| Formula | Case | Method | Remark | Result |
|---|---|---|---|---|
| a-SiO2 with OH:Si = 1:6 (Si36O75H6 cell) | reaction Si-O + HBr → Si-Br + H-O of one molecule with one Si-O bond, scission of a representative 1.61 Å bond, with 4 O around the attacked silicon and 2 Si subtending 170° at the leaving oxygen | r²SCAN+rVV10 | the glass is a bond-switching model | ZPE(pre-reaction complex) − ZPE(free molecule) − ZPE(empty glass) 0.05 eV |
| amorphous hydrogenated silicon-rich nitride (SiN:H) with 13 atomic percent hydrogen (simulation cell Si52N56H16) | reaction Si-H + H2 → Si-H + H2 of one molecule with one Si-H bond, one 1.46 Å bond chosen as representative, whose attacked Si has 1 H, 2 N and 1 Si neighbours and whose leaving H has 1 Si | r²SCAN+rVV10 | the glass is a bond-switching model | ZPE(pre-reaction complex) − ZPE(free molecule) − ZPE(empty glass) 0.10 eV |
| Ta2O5 in non-crystalline form | reaction Ta-O + CH3OH → Ta-OCH3 + H-O of one molecule with one Ta-O bond, scission of a representative 1.84 Å bond, with 6 O around the attacked tantalum and 2 Ta subtending 145° at the leaving oxygen | r²SCAN+rVV10 | a learned potential made the glass; other bonds change too; includes a lasting rearrangement of the glass | ZPE(pre-reaction complex) − ZPE(free molecule) − ZPE(empty glass) 0.10 eV |
| low-k organosilicate glass (SiCOH) with a 1:1 CH3:Si ratio (Si22C22O33H66 supercell) | reaction Si-O + H2S → Si-SH + H-O of one molecule with one Si-O bond, one bond chosen as representative, 1.63 Å long, coordination 3 O + 1 C at the attacked Si and 2 Si at the leaving O, angle at that O 133° | r²SCAN+rVV10 | the glass is a bond-switching model | ZPE(pre-reaction complex) − ZPE(free molecule) − ZPE(empty glass) 0.08 eV; ZPE correction to the reaction energy (from the gas-phase molecule and pristine glass) 0.13 eV |